Task: estimate the PBE result for rock salt YbSe (space group Fm-3m, cubic).
Answer: average ε_∞ 5.811, n_avg (long-wavelength limit, mean over directions) 2.410 and birefringence n_∥ − n_⊥ relative to the optic axis 0.000

Task: estimate the PBE result for MgMnCo₂Ag₂ (space group P2₁/m, monoclinic) (uniaxial [001] strain of -2.25%).
Answer: calculated VBM–CBM gap 0.0 eV